Calculated properties

According to ωB97X-D3(BJ), the transition state of the gas-phase oxidative addition Rh(Me-amd)(CO) + H2S → RhH(Me-amd)(SH)(CO) (singlet path, step 2 of 2; Me-amd: N,N'-dimethylacetamidinate) has a distance between the S and H atoms whose bond is broken in the reaction of 1.75 angstrom, a Mayer bond order for the sulfur–hydrogen bond that undergoes cleavage in the reaction of 0.40, a Rh–S separation for the bond created by the reaction of 2.32 angstrom, a rhodium-sulfur bond order from Mayer analysis for the bond that the reaction forms of 0.76, a Rh–H separation for the bond created by the reaction of 1.57 angstrom and a rhodium-hydrogen bond order from Mayer analysis for the bond that the reaction forms of 0.65.

At the ωB97X-D3(BJ) level, the reactant complex of the gas-phase oxidative addition Rh(EtCp)(CO) + H2S → RhH(EtCp)(SH)(CO) (singlet) shows a distance between the S and H atoms whose bond is broken in the reaction of 1.35 angstrom, a Mayer bond order for the sulfur–hydrogen bond that undergoes cleavage in the reaction of 0.94, a Rh–S separation for the bond created by the reaction of 2.29 angstrom, a rhodium-sulfur bond order from Mayer analysis for the bond that the reaction forms of 0.70, a Rh–H separation for the bond created by the reaction of 3.02 angstrom and a rhodium-hydrogen bond order from Mayer analysis for the bond that the reaction forms of 0.00.